Computed values

With LDA, we obtain for ZrCuKS₃ in No. 63 (remark: doubtful) an electron effective mass of 0.53 m₀. With PBE+D3(BJ), we obtain for TiSSe in C2/m (on the lattice of HfSSe) a mean nearest-neighbour (NN) spacing of 2.484 Å and a mean Ti-site bond distance (CN = 6) of 2.537 Å. Calculations on Ta₇ZrSi₈ in No. 47 with LDA (remark: doubtful: it includes the strain energy of another functional's geometry) yield an E_f of -0.32 eV atom⁻¹. Calculations on Cd4SSeTe2 in R3m with PBE yield an E_f of -0.51 eV atom⁻¹. With PBE+D3(BJ), we obtain for NaCl-type CsI (biaxial ε_∥ = +2%, (111) plane) a theoretical direct gap E_g,dir of 3.971 eV. Experiment gives unstrained CsI (Pm-3m) a band gap of 6.4 eV. With PBEsol+U, we obtain for MgCdSe2 in R3m (at 4.5 GPa) an average volume per atom of 25.2 Å3/atom. Calculations on LuLaNa₂S₄ in No. 12 with HSE06@PBE yield a theoretical energy band gap of 3.40 eV. With PBE, we obtain for Mg₃Zr in No. 221 (with the lattice vectors of ZrCd₃) a theoretical energy band gap of 0.00 eV.